Calculations on aqueous [Ru(C2H3N3)(OH)(H2O)4]²⁺ (octahedral, doublet, ligand bound by 1 ring N, protonated at ring N; ligand, in any protonation state: 1,2,4-triazole) with ωB97M-V/SMD//B3LYP-D4 with no outer waters yield an intrinsic atomic orbital (IAO) charge of the Ru atom of 1.31 e, an intrinsic atomic orbital charge on the 1,2,4-triazole ligand of 0.36 e, a mean IAO charge of the aqua ligands of 0.19 e, an OH ligand charge (IAO) of -0.45 e, an IAO partial charge of the most positively charged hydrogen atom of 0.447 e and an atomic spin population of ruthenium of 0.85.
With ωB97M-V/SMD//B3LYP-D4 with no outer waters, we obtain for [Ru(HO₂)(OH)(H₂O)₄]+ (solvent: water) (octahedral, doublet, ligand bound by 1 O, protonated at O; ligand, in any protonation state: peroxide) an intrinsic atomic orbital (IAO) charge of the Ru atom of 1.31 e, a net charge on the HO₂ ligand from IAO population analysis of -0.48 e, a mean IAO charge of the aqua ligands of 0.17 e, an OH ligand charge (IAO) of -0.52 e, an IAO partial charge of the most positively charged hydrogen atom of 0.441 e and an atomic spin population of ruthenium of 0.84.